First-principles data

We ran PBEsol on the band of the symmetric As-Cl stretch of Cl bonded to As (one mode per cell) at the reacting site after the step AsCl3(g) → AsCl2* + Cl* (at the two atoms of one dimer (bare Si and bare Si)) on otherwise Cl-terminated Si(001)-2×1 (in-plane cell area of 2.4 nm²) (remark: the product may have lower forms) and found that its average length of the bonds undergoing the stretching vibration is 2.183 Å. When the band of the Si-N stretch of NH2 bonded to Si (mixed with the motion of the slab's own bonds; 2 modes per cell) at the reacting site before the step N-H* + Hf(MeCp)2Me(OMe) → N-Hf(MeCp)2(OMe)* + CH4 on β-Si3N4(0001) functionalized with NH2 at 6.0/nm² and NH at 6.0/nm² (in-plane cell area of 1.5 nm²) is calculated with r2SCAN+rVV10, the average length of the bonds undergoing the stretching vibration is 1.728 Å, the Cartesian IFC between the bonded atoms in the bond direction is 20.2 eV/Å² and the share of the assigned vibration in the band is 69 %. When the band of the Si-C stretch of CH3 bonded to Si (mixed with the motion of the slab's own bonds; 4 modes per cell) on amorphous SiO2 with 4.1 Si-CH3 per nm² (in-plane cell area of 1.5 nm²) is calculated with rev-vdW-DF2 (remark: one small patch, and a learned potential made the glass), the average length of the bonds undergoing the stretching vibration is 1.852 Å. We ran r2SCAN+rVV10 on the band of the O-H stretch of OH bonded to Hf (one mode per cell) at the reacting site after the step Mo(CO)6 → Mo(CO)5* + CO on hydroxylated monoclinic HfO2(-111) with terminal and bridging OH densities of 2.3 and 2.3 nm⁻² respectively (in-plane cell area of 1.3 nm²) (remark: the product may have lower forms) and found that its average length of the bonds undergoing the stretching vibration is 0.962 Å and its Cartesian IFC between the bonded atoms in the bond direction is 49.5 eV/Å².